First-principles data

Ca2Pd5Zn2Bi (P4/mbm) | r2SCAN meta-GGA | energy of formation -0.65 eV per atom
PtPTe (No. 60) | r2SCAN+SOC | valence spin splitting 0.00 meV | valence spin splitting coefficient α 0.00 eV Å | conduction spin splitting 0.00 meV | conduction spin splitting coefficient α 0.00 eV Å
SrRhPdSb2 (No. 129) | r2SCAN meta-GGA | hydrostatic bulk modulus 89.6 GPa
Mg5Pd4Al4 (No. 87) | r2SCAN meta-GGA | mean Bader charge (Mg) 1.53 e | mean Bader charge (Pd) -3.09 e | mean Bader charge (Al) 1.17 e
YZrRh (P-62m) | r2SCAN meta-GGA | unscreened plasma energy of free electrons 3.15 eV | least unscreened plasma energy over polarisations 2.71 eV | lowest plasmon 8.45 eV | plasmonic quality −ε1/ε2 at 633 nm 0.01 | sunlight absorbed by an opaque piece 47 % | daylight through a 10 nm film 33 %
MgRhCuGa (F-43m) | r2SCAN meta-GGA | states at the Fermi level 0.42 per eV per atom
Rh3GaB (No. 194) | r2SCAN meta-GGA | states at the Fermi level per eV per atom of its element (Rh 4d) 1.12 | states at the Fermi level per eV per atom of its element (Ga 4s) 0.011 | states at the Fermi level per eV per atom of its element (Ga 4p) 0.16 | states at the Fermi level per eV per atom of its element (B 2p) 0.053
C13H13N3O3 (P-1) | r2SCAN+rVV10 | electron density of states mass 12 m_e | effective density of conduction states at 300 K 1.1e+21 per cm³ | distance to the next conduction band 0.00 eV | hole mass 1.5 m_e | hole density of states mass 3.1 m_e | effective density of valence states at 300 K 1.4e+20 per cm³
La4N2Te3 (No. 12) | r2SCAN+rVV10 | gap slope with pressure -36.5 meV/GPa | computed gap slope with log volume 1.72 eV | computed least direct gap slope with log volume 3.77 eV | hydrostatic bulk modulus 47.2 GPa
LaNiIr (No. 187) | r2SCAN meta-GGA | interband ε2 (0.5 eV) 7.9 | interband ε2 (0.75 eV) 34 | interband ε2 (1 eV) 37 | interband ε2 (1.25 eV) 34 | interband ε2 (1.5 eV) 38 | interband ε2 (2 eV) 28
Ca3PtSn3Bi2 (No. 189) | r2SCAN+rVV10 | absorption of a small sphere in water (400 to 700 nm) 15 μm²/μm³ | absorption of a small sphere in water (700 to 1350 nm) 7.5 μm²/μm³
Ce8MnS17 (No. 12) | r2SCAN meta-GGA | computed whole band gap of the insulating spin 0.68 eV